DFT results

aqueous equilibrium [WO3(OH)]⁻ + C2H6O2 ⇌ [WO2(C2H4O2)(OH)(H2O)]⁻, ligand, in any protonation state: ethylene glycol by r2SCAN-D4/SMD//B3LYP-D4 with 12 explicit outer waters (remark: not checked against measurements, and ωB97M-V/SMD's mean absolute error on binding constants is 2.5 log units) → decadic logarithm of K_eq at 25 °C 3.7
aqueous-phase ligand exchange between [Hf(OH)4(H2O)2] and C7H6O3 yielding [Hf(C7H4O3)(OH)2(H2O)3] + H2O, ligand, in any protonation state: salicylate by PBE0-D3(BJ)/SMD//B3LYP-D4 with no outer waters (remark: not checked against measurements, and ωB97M-V/SMD's mean absolute error on binding constants is 9.3 log units) → decadic logarithm of K_eq at 25 °C 3.9
aqueous [TaO(OH)4(H2O)]⁻ + C2H5NO2 ⇌ [TaO(C2H4NO2)(OH)3]⁻ + 2 H2O, ligand, in any protonation state: acetohydroxamate by ωB97M-V/C-PCM//B3LYP-D4 with no outer waters (remark: not checked against measurements, and ωB97M-V/SMD's mean absolute error on binding constants is 9.3 log units) → decadic logarithm of K_eq at 25 °C 8.3
[WO4]2- + C6H6O3 = [WO3(C6H5O3)(OH)]2- (aqueous), ligand, in any protonation state: maltolate by r2SCAN-D4/SMD//B3LYP-D4 with no outer waters (remark: not checked against measurements, and ωB97M-V/SMD's mean absolute error on binding constants is 9.3 log units) → decadic logarithm of K_eq at 25 °C -1.1